rhombohedral zinc silicon nitride (R-3m, #166), -1% (0001) biaxial strain; DFT-PBEsol; calculated energy gap 2.57 eV
orthorhombic SnGeO4 (Cmmm, #65), +1% (001) biaxial strain; PBE0@PBE; calculated energy gap 3.38 eV